Relaxed structures from a DFT study of a Mo vacancy near the interface of amorphous HfO2 on monolayer MoS2

They can include metastable forms and reference structures, such as a clean host or a free molecule. Learned potentials proposed many of the starting structures, and made any amorphous part.

A periodic cell (H8Hf46Mo15O96S32, charge +4), relaxed in r2SCAN+rVV10:
197
Lattice="12.6898 0 0 0 10.9897 0 0 0 19.6023" pbc="T T T"
S 3.092 6.562 1.418
S 1.489 9.357 1.426
S 12.54 1.136 1.455
S 6.374 1.191 1.509
S 4.693 3.832 1.484
S 1.45 3.877 1.455
S 7.905 3.9 1.526
S 11.016 3.876 1.485
S 6.314 6.574 1.496
S 9.444 6.634 1.528
S 12.583 6.621 1.458
S 10.992 9.386 1.484
S 3.062 1.122 1.643
S 9.431 1.135 1.564
S 7.808 9.42 1.563
S 4.702 9.631 1.973
Mo 1.387 0.231 3.008
Mo 6.332 2.946 3.034
Mo 3.007 3.005 3.025
Mo 12.595 2.953 3.047
Mo 1.49 5.701 3.015
Mo 4.683 5.712 3.025
Mo 2.969 8.318 2.997
Mo 12.59 8.457 3.018
Mo 11.034 0.195 3.079
Mo 9.468 2.987 3.091
Mo 7.877 5.71 3.096
Mo 11.035 5.705 3.051
Mo 6.361 8.307 3.075
Mo 9.434 8.474 3.076
Mo 7.875 0.271 3.16
S 4.646 9.627 4.083
S 2.99 1.139 4.617
S 12.605 1.13 4.626
S 4.657 3.841 4.564
S 1.476 3.892 4.613
S 7.87 3.887 4.646
S 11.056 3.905 4.628
S 3.082 6.592 4.59
S 9.47 6.628 4.639
S 12.622 6.629 4.589
S 1.497 9.36 4.582
S 11.037 9.358 4.605
S 6.376 1.185 4.688
S 9.512 1.163 4.661
S 6.25 6.571 4.653
S 7.834 9.349 4.655
O 2.503 1.323 6.044
H 8.109 10.08 6.776
H 10.519 8.062 6.911
O 11.293 10.801 7.107
H 8.362 3.508 7.167
O 11.427 7.93 7.209
O 11.365 2.596 7.29
O 8.571 10.688 7.359
Hf 10.019 1.219 7.486
H 5.647 5.522 7.499
O 6.14 6.365 7.555
O 2.879 6.684 7.632
O 3.731 9.936 7.786
O 8.29 2.893 7.916
O 4.673 4.032 7.875
O 1.333 10.024 7.909
O 0.693 4.974 7.959
Hf 2.5 0.773 8.257
O 4.569 1.245 8.261
O 2.043 2.842 8.29
Hf 2.87 4.79 8.273
O 10.559 4.941 8.436
Hf 11.967 6.288 8.364
O 6.946 9.026 8.523
Hf 12.116 9.648 8.462
Hf 2.62 8.392 8.563
Hf 5.999 2.725 8.673
Hf 12.665 3.106 8.699
Hf 5.395 10.333 8.832
O 0.575 7.833 8.947
O 6.925 0.77 9.224
O 0.342 1.172 9.225
Hf 6.606 7.075 9.303
O 9.938 0.697 9.391
O 8.56 6.445 9.429
Hf 8.54 10.049 9.425
O 4.644 8.099 9.526
O 10.157 8.854 9.455
O 6.877 4.512 9.61
Hf 9.012 4.413 9.679
O 2.608 0.301 10.231
O 3.084 5.277 10.202
O 10.756 3.191 10.396
O 11.706 6.503 10.383
O 0.499 3.798 10.546
O 12.561 9.852 10.454
O 5.404 2.614 10.553
O 2.397 8.291 10.659
O 5.255 10.635 10.768
O 8.118 2.751 10.933
O 7.878 8.549 10.867
Hf 9.636 7.354 10.975
O 5.827 6.293 11.113
Hf 0.632 0.653 11.194
Hf 3.938 7.021 11.243
Hf 0.275 8.016 11.174
O 8.36 0.001 11.295
Hf 9.817 1.619 11.266
Hf 6.588 1.13 11.404
O 9.746 5.314 11.4
Hf 6.221 4.249 11.624
Hf 2.252 4.07 11.741
Hf 11.716 4.709 11.729
Hf 3.49 10.322 11.836
O 0.936 5.627 12.06
O 11.08 8.259 12.111
O 11.538 0.893 12.212
O 1.492 2.225 12.319
O 4.327 4.254 12.424
O 4.547 8.641 12.436
O 1.553 10.373 12.483
Hf 7.727 9.373 12.768
O 4.042 0.738 13.001
O 6.391 2.5 13.016
O 8.747 7.461 13.015
O 0.959 8.013 13.028
O 7.622 4.792 13.058
O 3.191 6.572 13.131
O 9.277 1.809 13.247
O 6.59 10.946 13.159
O 11.841 3.627 13.399
O 9.416 9.913 13.537
O 11.648 6.223 13.71
O 2.18 4.179 13.789
Hf 1.205 6.215 14.071
Hf 10.529 8.045 14.088
Hf 10.61 0.476 14.16
Hf 0.823 2.618 14.263
Hf 8.029 3.126 14.293
O 5.484 6.047 14.27
Hf 4.428 7.809 14.313
Hf 5.375 1.021 14.425
Hf 7.525 6.396 14.436
O 6.62 8.414 14.372
Hf 1.066 9.575 14.387
Hf 4.097 4.587 14.526
O 11.721 9.725 14.509
O 1.243 0.616 14.764
O 3.009 9.182 14.861
O 4.251 2.601 15.167
O 9.469 6.296 15.183
Hf 11.037 4.887 15.258
O 11.926 1.801 15.399
O 0.393 4.668 15.419
O 0.741 7.677 15.395
O 7.016 1.875 15.533
O 9.681 3.352 15.467
O 2.903 6.005 15.516
O 7.311 4.649 15.559
O 5.161 10.466 15.682
O 9.634 0.63 15.849
O 9.489 8.813 15.922
O 1.737 2.685 16.187
O 4.695 7.935 16.358
O 11.462 6.578 16.528
Hf 6.465 9.041 16.519
O 7.341 7.124 16.574
O 4.747 4.611 16.651
O 1.12 9.758 16.699
Hf 0.759 0.787 16.805
Hf 3.334 9.603 16.874
Hf 10.699 2.167 17.079
Hf 3.712 2.526 17.148
O 11.289 4.143 17.241
Hf 9.669 7.216 17.164
Hf 0.321 7.814 17.305
O 7.567 10.524 17.29
O 2.807 0.617 17.383
Hf 0.689 4.072 17.375
Hf 6.669 5.182 17.358
Hf 9.767 10.254 17.395
O 11.543 0.219 17.489
Hf 7.222 1.608 17.5
Hf 3.261 6.066 17.502
O 5.281 1.608 17.942
O 1.118 6.001 17.941
O 2.54 8.005 17.858
O 11.205 8.557 17.974
O 0.03 2.293 18.1
O 2.739 4.071 18.126
O 9.201 1.404 18.23
O 7.209 3.506 18.159
O 8.67 5.686 18.211
O 5.093 9.545 18.202
H 9.096 4.864 18.483
O 5.124 6.295 18.546
H 5.298 10.445 18.509
O 8.785 8.636 18.561
H 5.28 7.229 18.751
H 9.332 8.448 19.334

A periodic cell (H8Hf46Mo15O96S32, charge +4), relaxed in r2SCAN+rVV10:
197
Lattice="12.6898 0 0 0 10.9897 0 0 0 19.6023" pbc="T T T"
S 11.165 1.236 1.444
S 7.984 1.254 1.522
S 9.602 4.001 1.495
S 0.129 4.053 1.461
S 7.988 6.751 1.539
S 11.212 6.759 1.487
S 0.146 9.498 1.473
S 9.623 9.505 1.525
S 3.293 4.011 1.573
S 6.407 4.022 1.567
S 1.718 6.747 1.565
S 4.835 6.76 1.633
S 6.411 9.508 1.587
S 1.76 1.231 1.712
S 4.768 1.221 1.776
S 3.295 9.574 1.764
Mo 0.041 0.384 2.964
Mo 1.624 3.121 3.018
Mo 11.226 3.083 3.023
Mo 9.617 5.841 3.048
Mo 6.454 0.346 3.138
Mo 9.606 0.348 3.066
Mo 4.873 3.082 3.15
Mo 8.021 3.091 3.074
Mo 0.089 5.843 3.084
Mo 1.71 8.57 3.1
Mo 8.035 8.581 3.1
Mo 11.239 8.589 3.052
Mo 3.267 5.829 3.174
Mo 6.441 5.844 3.151
Mo 4.874 8.555 3.178
S 11.233 1.281 4.58
S 0.087 3.965 4.61
S 9.647 4.003 4.601
S 11.185 6.756 4.601
S 9.659 9.49 4.601
S 0.132 9.605 4.586
S 8.059 1.284 4.653
S 3.192 3.926 4.671
S 6.474 4 4.691
S 4.87 6.72 4.747
S 1.647 6.754 4.688
S 8.072 6.751 4.66
S 6.491 9.491 4.702
S 3.299 9.299 4.936
S 3.128 0.392 5.021
S 5.013 1.293 4.965
H 9.056 10.088 6.718
O 2.325 2.078 7.139
H 8.961 3.448 7.184
H 11.012 7.493 7.159
O 11.745 10.69 7.189
O 11.889 2.645 7.282
O 9.018 10.836 7.325
H 6.191 5.461 7.444
O 11.954 7.566 7.361
O 6.629 6.331 7.519
Hf 10.586 1.226 7.599
O 1.471 4.825 7.571
O 3.525 6.677 7.585
O 5.202 3.925 7.756
O 4.187 9.855 7.802
O 8.852 2.821 7.919
O 1.779 9.837 7.91
O 5.03 1.143 8.25
Hf 2.961 0.575 8.302
Hf 0.889 2.903 8.278
Hf 3.479 4.786 8.267
O 10.889 5.031 8.338
Hf 12.528 9.352 8.38
O 7.447 9.015 8.469
Hf 12.681 5.895 8.553
Hf 3.134 8.278 8.607
Hf 6.46 2.625 8.657
Hf 5.858 10.255 8.844
O 1.165 7.58 9.012
O 7.382 0.716 9.234
O 0.9 1.166 9.248
Hf 7.092 7.088 9.252
O 9.012 6.451 9.399
O 10.581 8.874 9.386
Hf 8.975 10.082 9.418
O 10.389 0.718 9.466
O 2.81 3.236 9.534
O 7.363 4.428 9.549
O 5.179 8.128 9.541
Hf 9.476 4.415 9.642
O 0.408 4.285 9.834
O 3.611 5.564 10.147
O 3.029 0.221 10.3
O 0.306 9.767 10.324
O 12.099 6.585 10.442
O 5.827 2.577 10.518
O 11.015 3.211 10.578
O 2.93 8.329 10.727
O 8.329 8.56 10.84
O 5.659 10.62 10.771
Hf 10.11 7.386 10.94
O 8.454 2.695 11.013
O 6.38 6.26 11.073
Hf 1.042 0.571 11.161
Hf 0.758 8.011 11.158
Hf 10.198 1.594 11.348
Hf 4.498 7.024 11.279
O 8.76 10.963 11.314
Hf 6.983 1.095 11.428
Hf 2.868 3.996 11.447
O 10.149 5.372 11.375
Hf 6.728 4.201 11.562
Hf 12.092 4.705 11.642
O 1.416 5.398 11.931
Hf 3.912 10.237 11.854
O 1.676 2.337 12.074
O 11.528 8.309 12.124
O 11.939 0.785 12.216
O 4.785 4.263 12.293
O 5.104 8.642 12.477
O 1.93 10.271 12.464
Hf 8.153 9.325 12.767
O 6.754 2.459 13.042
O 8.091 4.706 13.031
O 9.178 7.424 12.984
O 1.405 7.901 13.009
O 4.409 0.663 13.059
O 3.652 6.575 13.115
O 7.012 10.901 13.173
O 9.705 1.709 13.323
O 12.193 3.601 13.368
O 9.849 9.861 13.541
O 12.092 6.167 13.608
O 2.691 4.043 13.68
Hf 1.702 6.093 13.964
Hf 11.099 0.364 14.137
Hf 1.22 2.634 14.128
Hf 10.96 7.959 14.061
O 5.922 5.976 14.197
Hf 8.426 3.041 14.28
Hf 4.92 7.772 14.324
Hf 4.551 4.482 14.447
Hf 7.952 6.315 14.383
O 7.08 8.348 14.386
Hf 1.51 9.47 14.365
Hf 5.79 0.914 14.45
O 12.157 9.595 14.572
O 1.578 0.574 14.656
O 3.468 9.152 14.831
Hf 11.473 4.816 15.15
O 9.891 6.192 15.123
O 4.697 2.53 15.158
O 12.341 1.793 15.35
O 0.84 4.598 15.314
O 1.306 7.557 15.361
O 10.092 3.296 15.471
O 7.719 4.55 15.519
O 3.351 5.858 15.46
O 7.427 1.812 15.55
O 5.625 10.352 15.705
O 10.109 0.565 15.846
O 9.768 8.756 15.898
O 2.161 2.624 16.116
O 11.878 6.645 16.335
O 5.154 7.838 16.357
O 7.751 6.953 16.472
O 5.188 4.53 16.627
Hf 7.002 8.929 16.575
O 1.546 9.71 16.636
Hf 1.206 0.752 16.714
Hf 3.815 9.546 16.847
Hf 11.121 2.14 17.047
Hf 4.138 2.502 17.115
Hf 10.049 7.133 17.09
O 11.734 4.146 17.16
Hf 0.722 7.776 17.213
O 7.988 10.571 17.216
O 3.251 0.564 17.304
Hf 1.122 4.026 17.286
Hf 7.093 5.107 17.327
O 11.964 0.159 17.395
Hf 3.703 6.031 17.428
Hf 10.13 10.192 17.377
Hf 7.64 1.598 17.517
O 1.505 5.972 17.831
O 2.975 7.953 17.816
O 11.481 8.499 17.94
O 5.703 1.627 17.986
O 0.435 2.237 18.027
O 3.135 4.047 18.066
O 9.655 1.338 18.229
O 7.728 3.482 18.179
O 9.081 5.693 18.25
O 5.572 9.433 18.172
O 8.817 8.517 18.265
O 5.575 6.186 18.522
H 5.779 10.303 18.548
H 9.462 4.865 18.568
H 5.727 7.103 18.796
H 8.666 8.257 19.179

A periodic cell (H8Hf46Mo15O96S32, charge +4), relaxed in r2SCAN+rVV10:
197
Lattice="12.6898 0 0 0 10.9897 0 0 0 19.6023" pbc="T T T"
S 6.527 1.224 1.419
S 0.044 1.193 1.5
S 9.599 1.201 1.532
S 1.641 3.918 1.526
S 4.816 3.881 1.497
S 8.023 3.949 1.513
S 11.182 3.93 1.502
S 0.074 6.669 1.487
S 3.254 6.654 1.51
S 6.413 6.657 1.529
S 9.583 6.672 1.513
S 1.69 9.415 1.502
S 11.159 9.431 1.478
S 7.928 9.46 1.545
S 4.843 9.461 1.627
S 3.33 1.123 1.768
Mo 6.437 2.976 3.025
Mo 0.055 8.499 3.035
Mo 9.57 8.515 3.044
Mo 1.575 0.256 3.063
Mo 7.995 0.304 3.065
Mo 11.174 0.256 3.064
Mo 0.055 3.008 3.083
Mo 3.197 3.024 3.099
Mo 9.602 3.033 3.072
Mo 4.828 5.724 3.07
Mo 1.647 5.755 3.07
Mo 7.998 5.767 3.075
Mo 11.18 5.766 3.054
Mo 3.25 8.467 3.098
Mo 6.372 8.463 3.089
S 6.382 1.149 4.544
S 0.033 1.168 4.642
S 9.598 1.201 4.625
S 4.828 3.868 4.618
S 7.992 3.927 4.616
S 11.173 3.957 4.628
S 3.244 6.628 4.633
S 6.399 6.637 4.647
S 0.066 6.682 4.613
S 9.585 6.689 4.62
S 1.624 9.401 4.624
S 7.968 9.419 4.598
S 11.16 9.409 4.583
S 3.12 1.112 4.702
S 1.63 3.935 4.657
S 4.793 9.357 4.659
O 2.557 1.304 6.097
H 8.114 10.071 6.742
H 10.512 8.053 6.856
O 11.244 10.789 7.107
H 8.314 3.498 7.158
O 11.404 7.923 7.199
O 11.325 2.588 7.284
O 8.511 10.699 7.353
Hf 9.976 1.212 7.476
H 5.588 5.498 7.5
O 6.081 6.34 7.565
O 2.824 6.668 7.646
O 3.675 9.932 7.826
O 8.242 2.883 7.907
O 4.624 4.011 7.877
O 1.284 10.016 7.917
O 0.645 4.958 7.965
Hf 2.457 0.759 8.275
O 4.536 1.23 8.272
O 1.993 2.827 8.299
Hf 2.822 4.774 8.273
O 10.517 4.93 8.434
Hf 11.924 6.277 8.359
O 6.91 9.006 8.525
Hf 12.068 9.641 8.464
Hf 2.57 8.377 8.568
Hf 5.957 2.711 8.673
Hf 12.615 3.092 8.703
Hf 5.361 10.318 8.828
O 0.526 7.823 8.954
O 6.89 0.755 9.23
O 0.292 1.156 9.23
Hf 6.561 7.057 9.297
O 9.896 0.688 9.384
O 8.518 6.428 9.426
O 10.118 8.839 9.448
Hf 8.5 10.037 9.416
O 4.605 8.075 9.526
O 6.837 4.494 9.612
Hf 8.971 4.399 9.673
O 3.043 5.258 10.204
O 2.562 0.302 10.251
O 10.721 3.175 10.389
O 11.669 6.484 10.383
O 12.517 9.838 10.459
O 5.367 2.597 10.555
O 0.461 3.779 10.552
O 2.357 8.279 10.661
O 5.212 10.618 10.764
O 8.082 2.736 10.933
O 7.845 8.535 10.866
Hf 9.596 7.337 10.966
O 5.79 6.273 11.115
Hf 0.593 0.636 11.196
Hf 3.901 7.003 11.234
Hf 0.236 8.003 11.171
Hf 9.777 1.604 11.259
O 8.326 10.974 11.291
Hf 6.55 1.11 11.399
O 9.708 5.297 11.396
Hf 6.184 4.23 11.624
Hf 2.214 4.052 11.74
Hf 11.678 4.692 11.725
Hf 3.449 10.303 11.838
O 0.895 5.606 12.063
O 11.042 8.243 12.105
O 11.496 0.881 12.215
O 1.45 2.208 12.324
O 4.288 4.225 12.422
O 4.508 8.62 12.432
O 1.511 10.351 12.486
Hf 7.689 9.352 12.763
O 4 0.717 13.005
O 6.355 2.478 13.018
O 8.714 7.44 13.011
O 0.921 7.991 13.03
O 7.593 4.767 13.053
O 3.155 6.546 13.122
O 9.239 1.79 13.245
O 6.551 10.924 13.151
O 11.801 3.616 13.405
O 9.376 9.896 13.536
O 11.614 6.209 13.717
O 2.141 4.16 13.79
Hf 10.575 0.459 14.149
Hf 1.173 6.195 14.069
Hf 10.492 8.031 14.076
Hf 0.785 2.6 14.261
Hf 7.989 3.101 14.291
O 5.452 6.019 14.256
Hf 4.393 7.78 14.304
Hf 5.34 0.997 14.421
Hf 7.491 6.369 14.427
O 6.586 8.386 14.361
Hf 1.026 9.556 14.384
Hf 4.061 4.565 14.518
O 11.684 9.71 14.497
O 1.208 0.596 14.762
O 2.964 9.143 14.857
O 4.213 2.578 15.161
O 9.444 6.275 15.181
Hf 11.005 4.863 15.253
O 11.889 1.778 15.394
O 0.361 4.65 15.423
O 0.675 7.653 15.399
O 6.981 1.85 15.537
O 9.649 3.33 15.468
O 2.87 5.989 15.508
O 7.281 4.625 15.553
O 5.123 10.43 15.658
O 9.605 0.612 15.85
O 9.467 8.786 15.914
O 1.698 2.662 16.187
O 4.661 7.898 16.346
Hf 6.433 9.01 16.509
O 4.715 4.589 16.638
O 11.431 6.525 16.578
O 7.311 7.091 16.555
O 1.085 9.737 16.695
Hf 0.729 0.764 16.797
Hf 3.306 9.58 16.861
Hf 10.66 2.143 17.073
Hf 3.677 2.508 17.139
O 11.258 4.114 17.241
Hf 9.624 7.18 17.157
Hf 0.301 7.79 17.312
O 7.537 10.504 17.262
O 2.775 0.595 17.371
Hf 0.661 4.054 17.374
Hf 6.634 5.158 17.354
Hf 9.725 10.225 17.389
O 11.506 0.194 17.48
Hf 7.18 1.58 17.506
Hf 3.242 6.051 17.495
O 2.506 7.984 17.844
O 5.242 1.589 17.938
O 1.101 5.977 17.935
O 11.166 8.541 17.959
O 12.673 2.267 18.093
O 2.709 4.05 18.115
O 5.074 9.507 18.149
O 9.168 1.368 18.234
O 7.182 3.48 18.151
O 8.625 5.667 18.218
H 9.044 4.849 18.514
O 5.101 6.248 18.541
O 8.721 8.599 18.513
H 5.274 10.378 18.529
H 5.266 7.159 18.823
H 9.175 8.388 19.338

A periodic cell (H8Hf46Mo15O96S32, charge +4), relaxed in r2SCAN+rVV10:
197
Lattice="12.6898 0 0 0 10.9897 0 0 0 19.6023" pbc="T T T"
S 11.385 1.311 1.314
S 0.368 4.151 1.327
S 9.828 4.081 1.424
S 11.454 6.836 1.402
S 0.412 9.548 1.369
S 1.967 1.341 1.512
S 8.221 1.326 1.506
S 3.594 4.085 1.507
S 2.005 6.82 1.494
S 8.227 6.83 1.52
S 9.864 9.57 1.458
S 6.669 4.097 1.556
S 5.106 6.855 1.638
S 6.662 9.582 1.593
S 5.01 1.273 1.808
S 3.561 9.678 1.762
Mo 0.287 0.476 2.798
Mo 1.86 3.195 2.856
Mo 11.481 3.158 2.907
Mo 9.887 0.42 2.994
Mo 8.291 3.169 3.046
Mo 0.35 5.914 2.979
Mo 9.879 5.913 2.985
Mo 1.973 8.637 3.037
Mo 11.498 8.668 2.963
Mo 5.143 3.15 3.135
Mo 3.519 5.89 3.123
Mo 6.701 5.912 3.145
Mo 8.303 8.66 3.08
Mo 6.734 0.413 3.158
Mo 5.135 8.633 3.2
S 11.545 1.363 4.462
S 0.346 4.024 4.491
S 9.944 4.074 4.532
S 11.468 6.826 4.509
S 9.96 9.575 4.549
S 0.399 9.719 4.48
S 8.393 1.362 4.627
S 3.399 3.951 4.6
S 1.88 6.812 4.612
S 8.356 6.815 4.63
S 6.746 4.071 4.68
S 5.106 6.763 4.731
S 6.778 9.548 4.701
S 3.304 0.535 4.751
S 5.317 1.364 4.923
S 3.534 9.367 4.902
O 2.676 0.924 6.034
H 11.029 8.091 6.788
H 8.383 10.033 6.791
O 11.657 10.734 7.092
H 8.753 3.472 7.158
O 11.882 7.917 7.203
O 11.701 2.558 7.314
O 8.93 10.621 7.315
H 6.037 5.483 7.441
Hf 10.379 1.153 7.469
O 6.542 6.316 7.512
O 3.257 6.617 7.609
O 5.039 3.964 7.837
O 8.648 2.835 7.883
O 1.708 9.942 7.933
O 4.085 9.886 7.856
O 1.053 4.919 7.964
O 2.397 2.76 8.201
Hf 3.24 4.727 8.242
Hf 2.847 0.693 8.34
O 4.917 1.188 8.265
O 10.91 4.915 8.427
Hf 12.334 6.243 8.366
O 7.314 8.968 8.523
Hf 12.49 9.604 8.473
Hf 2.994 8.304 8.585
Hf 6.363 2.673 8.662
Hf 0.351 3.041 8.69
Hf 5.769 10.281 8.85
O 0.954 7.765 8.979
O 7.29 0.715 9.206
O 0.73 1.105 9.238
Hf 6.965 7.003 9.279
O 10.314 0.641 9.36
O 8.918 6.386 9.44
O 10.533 8.793 9.446
Hf 8.914 9.98 9.414
O 5.013 8.006 9.523
O 7.242 4.447 9.591
Hf 9.381 4.359 9.673
O 3.452 5.204 10.179
O 2.979 0.256 10.29
O 11.129 3.132 10.386
O 12.074 6.44 10.386
O 5.771 2.552 10.541
O 0.878 3.73 10.535
O 0.245 9.79 10.47
O 2.78 8.225 10.682
O 5.619 10.581 10.78
O 8.49 2.689 10.92
O 8.255 8.501 10.865
Hf 10.004 7.292 10.977
O 6.206 6.223 11.104
Hf 1.005 0.585 11.226
Hf 0.647 7.951 11.187
Hf 10.187 1.559 11.258
Hf 4.317 6.941 11.261
O 8.736 10.939 11.271
Hf 6.964 1.076 11.403
O 10.12 5.25 11.396
Hf 6.586 4.185 11.613
Hf 2.62 4.011 11.739
Hf 12.09 4.645 11.724
Hf 3.864 10.239 11.872
O 1.308 5.567 12.058
O 11.451 8.195 12.113
O 11.905 0.832 12.214
O 1.859 2.168 12.331
O 4.687 4.202 12.408
O 4.943 8.567 12.437
O 1.92 10.303 12.507
Hf 8.096 9.307 12.771
O 4.404 0.646 13.042
O 6.751 2.439 13.002
O 7.998 4.717 13.027
O 9.119 7.395 13.003
O 1.318 7.952 13.049
O 3.557 6.526 13.141
O 9.653 1.739 13.233
O 6.973 10.892 13.156
O 12.213 3.569 13.4
O 9.796 9.855 13.514
O 12.021 6.162 13.709
O 2.55 4.12 13.792
Hf 1.582 6.156 14.079
Hf 10.892 7.977 14.087
Hf 10.987 0.406 14.155
O 5.847 5.974 14.243
Hf 1.193 2.56 14.277
Hf 8.396 3.057 14.272
Hf 4.828 7.755 14.331
Hf 7.886 6.317 14.409
O 6.998 8.344 14.365
Hf 1.437 9.506 14.415
Hf 5.753 0.927 14.453
Hf 4.47 4.513 14.523
O 12.083 9.646 14.533
O 1.599 0.55 14.777
O 3.384 9.114 14.872
O 4.611 2.52 15.167
O 9.833 6.215 15.164
Hf 11.405 4.821 15.25
O 12.295 1.75 15.408
O 0.761 4.612 15.426
O 1.135 7.608 15.426
O 7.371 1.836 15.524
O 10.048 3.286 15.458
O 7.663 4.556 15.522
O 3.28 5.934 15.515
O 5.549 10.373 15.698
O 10.013 0.576 15.84
O 9.77 8.756 15.892
O 2.093 2.623 16.202
O 5.093 7.861 16.367
O 11.809 6.563 16.498
O 7.682 6.973 16.482
O 5.113 4.527 16.642
Hf 6.914 8.943 16.582
O 1.478 9.695 16.72
Hf 1.121 0.724 16.818
Hf 3.739 9.54 16.881
Hf 11.059 2.107 17.079
Hf 4.074 2.479 17.146
Hf 9.982 7.151 17.13
O 11.645 4.095 17.24
O 7.915 10.574 17.181
Hf 7.038 5.105 17.329
Hf 0.634 7.774 17.31
O 3.189 0.555 17.378
Hf 1.042 4.024 17.384
Hf 10.083 10.211 17.386
O 11.894 0.15 17.479
Hf 7.591 1.596 17.495
Hf 3.629 6.027 17.488
O 1.449 5.972 17.927
O 2.924 7.948 17.868
O 5.66 1.619 17.984
O 11.417 8.507 17.985
O 0.384 2.233 18.114
O 3.083 4.038 18.11
O 9.576 1.309 18.244
O 7.68 3.479 18.162
O 5.51 9.453 18.189
O 9.003 5.695 18.258
O 8.753 8.551 18.275
O 5.52 6.182 18.529
H 9.394 4.867 18.563
H 5.711 10.329 18.554
H 5.679 7.099 18.796
H 8.606 8.315 19.196
